First-principles data

cadmium(II) bromide (CdBr2), 2D sheet by DFT (PBEsol) => harmonic mean of the directional hole effective masses 0.802 mₑ
monoclinic Ag4SiGeS6 (Cm) by TPSS => harmonic mean of the directional hole effective masses 1.005 mₑ
orthorhombic MgSr2Se3 (Immm) by r2SCAN meta-GGA => harmonic mean of the directional hole effective masses 0.478 mₑ
Ga2Se2Te (I41md), +1.5% biaxial strain in the (001) plane, other dimensions held by SOGGA => harmonic mean of the directional hole effective masses 0.385 mₑ, strain energy E_s 2.130 meV/atom, average in-plane stress (tensile positive) 0.936 GPa
hexagonal NaRb2P (P63/mmc) by r2SCAN meta-GGA => harmonic mean of the directional hole effective masses 1.159 mₑ, modulus of rigidity (Hill average) 10.15 GPa, Young's modulus (Voigt–Reuss–Hill average) 25.27 GPa, c11 34.09 GPa, c12 11.44 GPa
trigonal AlRbSe2O8 (P-3m1), 4 GPa by DFT (PBEsol) (remark: doubtful) => harmonic mean of the directional hole effective masses 2.628 mₑ
monoclinic Bi2SrO4 (C2/m) by r²SCAN+D3(BJ) (remark: doubtful) => harmonic mean of the directional hole effective masses 1.875 mₑ
Hf4SnS9Se (P3m1) by vdW-DF => harmonic mean of the directional hole effective masses 0.318 mₑ
Ba2TiSnO6 (P4/mmm), +1.8% shear strain between [001] and [110] by WC (remark: doubtful) => harmonic mean of the directional hole effective masses 1.081 mₑ
rhombohedral AlHgN3O6 (R3) by SG4 => harmonic mean of the directional hole effective masses 3.895 mₑ
Al6Se5S (P3m1), +1.5% biaxial strain in the (0001) plane by EV93 => harmonic mean of the directional hole effective masses 0.668 mₑ
rhombohedral SrGeH6 (R-3m) by SOGGA (remark: doubtful: the gap is so narrow that the bands may be inverted) => harmonic mean of the directional hole effective masses 0.479 mₑ
trigonal Pt3NiO8 (P-3m1), biaxial ε_∥ = +1.5%, (0001) plane by r2SCAN meta-GGA => harmonic mean of the directional hole effective masses 2.483 mₑ
Rb2MgCdF6 (Fm-3m), +1% biaxial strain in the (001) plane by PBEsol+D3 (remark: doubtful) => harmonic mean of the directional hole effective masses 2.586 mₑ
C16H24B2P2 (P-1) by rVV10 => harmonic mean of the directional hole effective masses 2.031 mₑ
C6Cl2N4S2 (P21/c) by r²SCAN+D3(BJ)-ATM (remark: doubtful) => harmonic mean of the directional hole effective masses 4.616 mₑ
monoclinic C22H14N2O2S (C2/c) by HSE06+D3(BJ) (remark: doubtful) => harmonic mean of the directional hole effective masses 6.022 mₑ
rhombohedral CaSbO3 (R-3), cell parameters taken from CaBiO3 by r2SCAN meta-GGA (remark: doubtful) => harmonic mean of the directional hole effective masses 1.382 mₑ
triclinic C18H12N4 (P-1), 1 GPa by HSE06+D3 (remark: doubtful) => harmonic mean of the directional hole effective masses 0.707 mₑ
Ga3Al5P7As (R3m) by DFT (PBEsol) => harmonic mean of the directional hole effective masses 0.358 mₑ
monoclinic SnGe3O8 (C2/m) by DFT (PBEsol) => harmonic mean of the directional hole effective masses 1.329 mₑ
monoclinic Si2H7NS (Cc), biaxial ε_∥ = +1.5%, (001) plane by HSE06 hybrid DFT (remark: doubtful) => harmonic mean of the directional hole effective masses 1.796 mₑ
rhombohedral Al2Mg3S6 (R3) by AK13 => harmonic mean of the directional hole effective masses 3.617 mₑ
rhombohedral In4ZnP4Se (R3m), biaxial ε_∥ = +1.6%, (0001) plane by DFT-LDA => harmonic mean of the directional hole effective masses 0.109 mₑ
orthorhombic AlIn4P2Sb3 (Imm2) by LAK => harmonic mean of the directional hole effective masses 0.133 mₑ
cubic CaSiO3 perovskite (Pm-3m), -2.25% biaxial strain in the (001) plane, other dimensions held by DFT (PBEsol) => harmonic mean of the directional hole effective masses 0.865 mₑ, strain energy E_s 16.63 meV/atom, average in-plane stress (tensile positive) -13.87 GPa
C6H6In2F2Se4 (P-1), at 1 GPa by rVV10 (remark: doubtful) => harmonic mean of the directional hole effective masses 2.321 mₑ
orthorhombic VNbAl2O8 (Pmma), biaxial ε_∥ = +1.2%, (001) plane by DFT (PBEsol) => harmonic mean of the directional hole effective masses 1.525 mₑ
orthorhombic lutetium(III) sulfide (Lu2S3) (Pnma), ε = +2% along [001], all other strain components zero by r2SCAN meta-GGA => harmonic mean of the directional hole effective masses 0.526 mₑ, strain energy E_s 2.448 meV/atom, uniaxial stress (tension positive) 2.172 GPa
triclinic C10H18Br2N4Te2Sn (P-1) by rVV10 (remark: doubtful) => harmonic mean of the directional hole effective masses 2.462 mₑ
monoclinic GaAl3NPAs2 (Cm) by MGGAC (remark: doubtful) => harmonic mean of the directional hole effective masses 0.399 mₑ
trigonal Lu2YLa3O9 (P3m1), biaxial ε_∥ = -3%, (10-10) plane by r2SCAN meta-GGA (remark: doubtful) => harmonic mean of the directional hole effective masses 4.276 mₑ